| crystal | space group | theory | result |
|---|---|---|---|
| CuGe3P4 | Pmn21 | DFT-r2SCAN | band center ε_3p − EF of occupied P states -4.79 eV |
| Hf4SnC2Bi | P-6m2 | DFT-r2SCAN | band center ε_2p − EF of occupied C states -4.01 eV; Bi 6s orbital occupancy per atom 1.7; band center ε_6s − EF of occupied Bi states -11.92 eV; Bi 6p orbital occupancy per atom 3.4; band center ε_6p − EF of occupied Bi states -3.90 eV |